1. CaPdIn5 (P4/mmm): r²SCAN density 7.19 g/cm^3, energy above the lowest-energy combination of other phases 13 meV per atom, cohesive energy 3.06 eV atom⁻¹, N(E$_{F}$) 0.35 per eV per atom
2. Y$_{2}$AuSe (Cmcm, orthorhombic): r²SCAN G-modulus 39 GPa, E 101 GPa
3. LiSrSb (Pnma, orthorhombic), temperature: 300, doping: 20: r2SCAN's bands with HSE06's correction to the gap (with spin-orbit coupling) calculated band gap with SOC (negative for band overlap) 1.05 eV
4. LuThRh$_{8}$B$_{8}$ (P$\bar{4}$m2, tetragonal): r²SCAN V/N 11.8 Å^3/atom
5. Co$_{7}$Si$_{16}$Sb (Fm$\bar{3}$m, cubic), isolated Sb impurity: r²SCAN dissolution energy of the dopant 1.48 eV, dissolution energy per dopant atom at saturation 1.48 eV, ΔV per solute atom 10.0 Å^3, solute-vacancy binding energy 0.57 eV
6. Hf$_{2}$CoGe$_{2}$ (0 0 1) surface (C2/m, monoclinic), NM calculation: r²SCAN E$_{vac}$ − E$_{F}$ 3.95 eV
7. K2SnBi (Pbcm): r²SCAN calculated band gap 0.00 eV
8. Li$_{3}$Hg$_{3}$Sn (Cmmm, orthorhombic): r2SCAN+rVV10 density 9.08 g/cm^3, energy above the lowest-energy combination of other phases 43 meV per atom, cohesive energy 1.80 eV atom⁻¹, N(E$_{F}$) 0.30 per eV per atom
9. Fe5Ge (P-3m1), double counting: fixed, kelvin: 600: r2SCAN+DMFT at 600 K with a fixed double counting, paramagnetic charge gap of the paramagnetic DMFT solution 0.0 eV, largest long-lived local moment along one axis in paramagnetic DMFT 2.32 μ_B, largest single-axis instantaneous local moment from dynamical mean-field theory 2.61 μ_B
10. NdBrF$_{2}$ (P2$_{1}$/m, monoclinic): r2SCAN+rVV10 density 5.88 g/cm^3, energy above the lowest-energy combination of other phases 30 meV per atom
11. ordered Mg$_{0.25}$Cd$_{0.75}$S (P$\bar{4}$3m, cubic): r2SCAN+rVV10 G-modulus 17 GPa, E 47 GPa
12. Ag$_{2}$BeSnSe$_{4}$ (I$\bar{4}$2m, tetragonal): HSE06 calculated smallest valence-to-conduction band separation at the same k-point 0.73 eV, calculated band gap with SOC 0.63 eV
13. Ta5Rh (C2/m), interstitial He: r²SCAN He–host binding energy for a single guest atom -4.01 eV, change in cell volume induced by one extra helium atom 7.3 Å^3, change in total magnetic moment of the cell on adding one He atom 0.00 μ_B
14. Cu16Mg8FeSn7Te32 (I-42m): r2SCAN+rVV10 K$_{0}$ 50 GPa
15. LiCuCl$_{4}$ (P2$_{1}$/c, monoclinic): an optimally tuned hybrid (PBE-based, with a spin-orbit correction) min. direct gap minus E$_{g}$ (optimally tuned hybrid DFT) 0.17 eV
16. Cu$_{5}$Au$_{4}$Al (0 0 1) surface (P$\bar{1}$, triclinic): r²SCAN surface energy per unit area 1.22 J/m²
17. SmAsO4 (I41/a): HSE06 (remark: 4f levels left out) calculated band gap 6.13 eV
18. HfTi$_{2}$C$_{3}$ (Immm, orthorhombic): r²SCAN formation energy per atom -0.97 eV atom⁻¹
19. In32O47S (C2): r2SCANh formation energy per atom -1.79 eV atom⁻¹
20. Cu$_{2}$HgSiTe$_{3}$S (Cm, monoclinic): r²SCAN (remark: with spin-orbit coupling) energy above the lowest-energy combination of other phases 53 meV per atom
21. YBi$_{2}$O$_{4}$Cl (P4/mmm, tetragonal): r²SCAN formation energy per atom -2.23 eV atom⁻¹
22. ordered Mg$_{0.75}$Zn$_{0.25}$S (P3m1, trigonal), neutral vacant Zn site (VZn), in the zinc-rich limit: r²SCAN formation energy 4.70 eV
23. CdGeN2 (Pna21): HSE06 calculated smallest valence-to-conduction band separation at the same k-point 2.28 eV, calculated band gap with SOC 2.28 eV
24. InAl2N3 (P63mc): r²SCAN K$_{0}$ 180 GPa